| formula | symmetry | case | functional | minimum interatomic distance r_min for Sc-Sc pairs [Å] | minimum Sc–Al nearest-neighbor distance [Å] | minimum interatomic distance r_min for Al-Al pairs [Å] |
|---|---|---|---|---|---|---|
| Al3Sc | Pm-3m | randomly placed Al vacancies, 12.0 per 100 lattice sites, or 16% of the Al sites | PBEsol | 3.61 | 2.78 | 2.75 |